When the interface of AlN with GaN is measured, the valence band offset is 0.7 eV (in size, (0001) face). When the interface of GaN with AlN is measured, the conduction band offset is 2.05 eV (in size, along [0001]).
Q: What does r2SCAN+rVV10 with HSE06 band edges give for a hexagonal AlN(0001)B/hexagonal GaN(0001)A heterostructure, coincidence cell 3?
A: The Ev(film) - Ev(substrate) is -1.10 eV and the Ec(film) - Ec(substrate) is 1.35 eV.

Task: estimate the r2SCAN+rVV10 with HSE06 band edges result for a zircon-type NbBO4(100)/monoclinic AlNbO4(001) heterostructure.
Answer: Ev(film) - Ev(substrate) 0.400 eV and Ec(film) - Ec(substrate) -0.413 eV

Q: What does r2SCAN+rVV10 give for Cmcm BaPd(010) on Fm-3m PtIn2(110), fit 2?
A: The W_sep is 1.43 J m-2, the shortest nearest-neighbor distance across the interface is 2.82 Å and the work function of the film minus that of the substrate is -2.26 eV.

Task: estimate the HSE06 with spin–orbit coupling result for the interface of Ga0.625Al0.375N with Ga0.625In0.375N, coherently strained to (0001)-oriented In0.125Ga0.875N (remark: this method failed a lab check: barrier for holes).
Answer: Ev(first layer) - Ev(second layer) -0.491 eV